Simulation summary

PET-OMat-S (machine-learned potential) gives AgAu₂CuIn₂ in R3m, #160 a lowest zone-centre optic mode frequency (negative when imaginary) of 28.77 1/cm.

hybrid DFT (HSE06) gives Cd₂Pb₃S₆Sn in P3m1, #156 (at the lattice parameters of Mg₂Pb₃SnS₆) a calculated E_g of 0.48 eV.

optB86b-vdW predicts that C₃Ga₂Zr₅ in R-3m, #166 has an electronic density of states near the Fermi level (within about 0.2 eV) of 0.314 states/eV per atom.

WC gives LaSH in P-6m2 a reciprocal of the direction-averaged inverse hole effective mass of 0.409 m_e, a Hill-averaged shear modulus G_H of 54.61 GPa, an E_VRH of 135.6 GPa, an elastic stiffness coefficient c11 of 172.3 GPa and an elastic stiffness coefficient c12 of 62.12 GPa.

AM05 predicts that MnB4 in Pnnm has an electronic density of states near the Fermi level (within about 0.2 eV) of 0.215 states/eV per atom, a degree of spin polarisation around E_F of -9.06 % and a largest local spin magnetic moment μ_spin of 0.517 Bohr magnetons.

SevenNet-0 (machine-learned potential) gives Cd3HgZnS5 in R3m a lowest zone-centre optic mode frequency (negative when imaginary) of 22.02 1/cm.

DFT (r2SCAN) predicts that Ag₂GeS₂Se₂Sr in P1, #1 (50% unlike-species pairs, P1 ordering) has a formation enthalpy of -0.84 eV per atom.

hybrid DFT (HSE06) gives Mg2Zn3S5 in Imm2 (-1% uniaxial strain along [010]) a calculated lowest direct bandgap of 3.701 eV, an elastic strain energy of 0.543 meV per atom and an axial stress under uniaxial loading (tensile positive) of -0.768 GPa.

MACE-MPA-0 (machine-learned potential) gives Bi₂PbSn in Fm-3m, #225 a mean atomic volume of 30.5 Å3/atom.

DFT (PBEsol) predicts that CoNiSi₂ in Pmc2₁, #26 (-1% isotropic strain within the (001) plane) has an electronic density of states near the Fermi level (within about 0.2 eV) of 0.342 states/eV per atom, an elastic strain energy of 2.247 meV per atom and an avg. in-plane stress (+ = tension) of -2.943 GPa.

DFT (PBEsol) predicts that CuPd₅ in Cmmm, #65 has a mean atomic volume of 14.1 Å3/atom.

HSE06+D3(BJ) predicts that S₂Se₂Sn₃Te₂ in P3m1, #156 (33% unlike-species pairs, P3m1 ordering) has an electronic density of states near the Fermi level (within about 0.4 eV) of 0.156 states/eV per atom.